Computed values

1. a 6-atom W cluster on bare IrO2(110), lowest flat-lying form: r²SCAN+rVV10 (remark: may include a change of the surface itself; the thin slab distorts) closest W···W contact within the cluster 2.47 Å, min. distance to a surface oxygen atom 1.97 Å, overall charge state of the cluster from Bader charge analysis 4.80 e, ms of the cluster (Hirshfeld, net) 1.2 μ_B, cluster adhesion energy referenced to the unrelaxed gas-phase cluster in its supported shape (positive means bound) 23.86 eV